At the r2SCAN+rVV10 level, the reaction Si-O + H2S → Si-SH + H-O of one molecule with one Si-O bond in amorphous silicon oxycarbide with 9% C and no H (modelled as Si42C10O64) (at one 1.63 Å bond picked as typical, with the attacked Si bonded to 4 O, and the leaving O to 2 Si at an angle of 134° to the bond, with the molecule beside it, before it reacts) (remark: the glass is a bond-switching model) shows a distance of the departing oxygen atom from the attacked silicon atom of 1.63 Å, a separation between the Si under attack and the incoming molecule's S of 4.48 Å, a separation between the incoming molecule's S and the transferred H of 1.34 Å and a r(leaving O···transferred H) of 5.49 Å.
According to r2SCAN+rVV10, the reaction Si-O + H2S → Si-SH + H-O of one molecule with one Si-O bond in Si22C22O33H66 supercell representing low-k OSG (SiCOH) with one terminal methyl per Si (molecule in place ahead of cleavage of one typical 1.61 Å bond, between the attacked Si center with 3 O and 1 C ligands and a leaving O shared by 2 Si at an angle of 149 degrees) (remark: the glass is a bond-switching model) has a distance of the departing oxygen atom from the attacked silicon atom of 1.61 Å, a separation between the Si under attack and the incoming molecule's S of 4.69 Å, a separation between the incoming molecule's S and the transferred H of 1.34 Å and a r(leaving O···transferred H) of 4.62 Å.
At the r2SCAN+rVV10 level, the reaction Si-O + CH3OH → Si-OCH3 + H-O of one molecule with one Si-O bond in OSG (SiCOH) with one methyl group per three Si atoms (modeled as Si30C10O55H30) (at one 1.63 Å bond picked for a low product, with the attacked Si bonded to 3 O and 1 C, and the leaving O to 2 Si at an angle of 151° to the bond, in the product) (remark: the glass is a bond-switching model) shows a distance of the departing oxygen atom from the attacked silicon atom of 3.83 Å, a separation between the Si under attack and the incoming molecule's O of 1.65 Å, a separation between the incoming molecule's O and the transferred H of 1.78 Å and a r(leaving O···transferred H) of 0.98 Å.